Calculated properties

[HSE06] TlMn2S4 (space group #10): phonon MFP at 50% of cumulative κL at 300 K from the HSE06 Boltzmann transport equation = 5.9 nm, relative contribution of four-phonon processes to the scattering of heat-carrying modes at 300 K, from the Boltzmann transport equation with HSE06 = 22.9 %, fraction of bulk lattice thermal conductivity retained at a grain size of 50 nm at 300 K (HSE06) = 87.8 %
[HSE06] MnSb4O12 (space group P1): phonon MFP at 50% of cumulative κL at 300 K from the HSE06 Boltzmann transport equation = 101.1 nm, relative contribution of four-phonon processes to the scattering of heat-carrying modes at 300 K, from the Boltzmann transport equation with HSE06 = 2.7 %
[HSE06] CdCoP2O7 (space group #5): phonon MFP at 50% of cumulative κL at 300 K from the HSE06 Boltzmann transport equation = 4.6 nm, relative contribution of four-phonon processes to the scattering of heat-carrying modes at 300 K, from the Boltzmann transport equation with HSE06 = 16.8 %
[HSE06] WMo2O6 (space group #136): phonon MFP at 50% of cumulative κL at 300 K from the HSE06 Boltzmann transport equation = 27.4 nm, relative contribution of four-phonon processes to the scattering of heat-carrying modes at 300 K, from the Boltzmann transport equation with HSE06 = 11.5 %
[HSE06] MnCrF5 (space group #15): phonon MFP at 50% of cumulative κL at 300 K from the HSE06 Boltzmann transport equation = 2.4 nm, relative contribution of four-phonon processes to the scattering of heat-carrying modes at 300 K, from the Boltzmann transport equation with HSE06 = 25.3 %, increase in lattice thermal conductivity on isotopic purification at 300 K (HSE06) = 0.06 %
[HSE06] PbVO3 (space group P4mm): phonon MFP at 50% of cumulative κL at 300 K from the HSE06 Boltzmann transport equation = 84.0 nm, relative contribution of four-phonon processes to the scattering of heat-carrying modes at 300 K, from the Boltzmann transport equation with HSE06 = 9.8 %, fraction of bulk lattice thermal conductivity retained at a grain size of 50 nm at 300 K (HSE06) = 44.6 %
[HSE06] γ-Ni2SiO4: phonon MFP at 50% of cumulative κL at 300 K from the HSE06 Boltzmann transport equation = 115.9 nm, relative contribution of four-phonon processes to the scattering of heat-carrying modes at 300 K, from the Boltzmann transport equation with HSE06 = 3.5 %, increase in lattice thermal conductivity on isotopic purification at 300 K (HSE06) = 2.5 %
[HSE06] V4O5F7 (space group P1): phonon MFP at 50% of cumulative κL at 300 K from the HSE06 Boltzmann transport equation = 7.3 nm, relative contribution of four-phonon processes to the scattering of heat-carrying modes at 300 K, from the Boltzmann transport equation with HSE06 = 12.0 %, increase in lattice thermal conductivity on isotopic purification at 300 K (HSE06) = 0.06 %